Calculated properties

* triclinic Cd3K2P4Sn in P1, #1, neutral Ar interstitial, 30-atom supercell, referenced to the pure elements: PET-MAD-S 1.6 (machine-learned potential) defect formation energy 2.46 eV
* beta-CdO4U, neutral O self-interstitial, 24-atom supercell, referenced to the pure elements: rev-vdW-DF2 (remark: doubtful: it includes the strain energy of another functional's geometry) defect formation energy 0.89 eV
* monoclinic C8Hf3NbTa4 in P2/m, #10, neutral C vacancy defect (next to 3 Hf and 3 Ta), 32-atom supercell, referenced to the pure elements: SevenNet-l3i5 (machine-learned potential) defect formation energy 1.41 eV
* monoclinic Ca2CdI6 in C2/m, #12, neutral I vacancy defect (next to 2 Ca and 1 Cd), 27-atom supercell, referenced to the pure elements: r2SCAN+D3(BJ) defect formation energy 3.42 eV
* tetragonal GeP4SiZn2 in I-4, #82, neutral Zn antisite on the Ge site, 40-atom supercell, referenced to the pure elements: HSE06 (remark: doubtful: it includes the strain energy of another functional's geometry) defect formation energy 1.96 eV
* rhombohedral Al2As4BIn in R3m, #160, neutral B vacancy defect, 32-atom supercell, referenced to the pure elements: LDA (remark: doubtful: it includes the strain energy of another functional's geometry) defect formation energy -0.84 eV
* triclinic AgCu19 in P-1, #2, neutral Cu vacancy defect (site 3 of 10), Ag-rich case, periodic cell with 40 atoms: r2SCAN defect formation energy 1.20 eV
* rhombohedral BaGa4Pd2Rh in R-3m, #166, neutral Ga vacancy defect (13-fold site), 32-atom supercell, referenced to the pure elements: r2SCAN+SOC (remark: doubtful: it includes the strain energy of another functional's geometry) defect formation energy 1.42 eV
* tetragonal NiPtTiZn in I-4m2, #119, neutral Pt vacancy defect, 32-atom supercell, referenced to the pure elements: PBEsol defect formation energy 2.96 eV
* Y3Sc4N7 in R-3m, neutral Y interstitial, 42-atom cell, from the pure elements: LDA (remark: doubtful: it includes the strain energy of another functional's geometry) defect formation energy 3.85 eV
* trigonal IO6PbSc in P312, #149, neutral F interstitial, 27-atom supercell, referenced to the pure elements: PBEsol defect formation energy -1.02 eV
* triclinic Lu4O12Zr3 in P-1, #2, neutral Zr vacancy defect (site 1 of 2), 38-atom supercell, referenced to the pure elements: HSE06 (remark: doubtful: two programs disagree under PBEsol) defect formation energy 17.02 eV
* trigonal AsCaMg2P in P3m1, #156, neutral Ca vacancy defect, 45-atom supercell, referenced to the pure elements: PBEsol defect formation energy 5.14 eV
* SrCa2Pt8Pd in C2/m, neutral Pd-on-Pt antisite (7-fold site), 36-atom cell, from the pure elements: GAM (remark: doubtful: it includes the strain energy of another functional's geometry) defect formation energy 0.27 eV
* cubic CmPd3 in Pm-3m, #221, neutral Cm vacancy defect, curium-rich environment, 32 atoms per supercell: r2SCAN (remark: doubtful) defect formation energy 5.74 eV
* hexagonal Cr2N5W3 in P-6m2, #187, neutral Cr vacancy defect, 40-atom supercell, referenced to the pure elements: rMS-RPBEl (remark: doubtful: it includes the strain energy of another functional's geometry) defect formation energy -1.35 eV
* tetragonal Ca2Cu4Ge3Pd in P-4m2, #115, neutral Ca vacancy defect, 30-atom supercell, referenced to the pure elements: vdW-DF2 (remark: doubtful: it includes the strain energy of another functional's geometry) defect formation energy 2.87 eV
* hexagonal Ir3Mo2Rh3 in P-6m2, #187, neutral Mo antisite on the Ir site, 24-atom supercell, referenced to the pure elements: PET-OMAD-S (machine-learned potential) defect formation energy 0.34 eV
* trigonal PtSe4Sn in P-3m1, #164, neutral Se antisite on the Pt site, 24-atom supercell, referenced to the pure elements: LDA (remark: doubtful: it includes the strain energy of another functional's geometry) defect formation energy 1.51 eV
* Nb12Pd3In in Pmmm, neutral Nb vacancy (site 5 of 5), 32-atom cell, from the pure elements: PBEsol defect formation energy 2.39 eV
* UB2C in Pmma, neutral B-on-C antisite, 32-atom cell, from the pure elements: PET-OMat-S (machine-learned potential) defect formation energy 1.06 eV
* orthorhombic B4Co4Fe3Ni in Cmm2, #35, neutral Ni antisite on the Co site (next to 4 B, 3 Co, 5 Fe and 3 Ni), 36-atom supercell, referenced to the pure elements: PET-OMat-S (machine-learned potential) defect formation energy 0.09 eV
* monoclinic FeLaSi2 in P21/m, #11, neutral B interstitial, 32-atom supercell, referenced to the pure elements: PBEsol defect formation energy 1.73 eV
* orthorhombic Se3TeZn4 in Pmm2, #25, neutral H interstitial, 32-atom supercell, referenced to the pure elements: SCAN+rVV10 (remark: doubtful: it includes the strain energy of another functional's geometry) defect formation energy 2.31 eV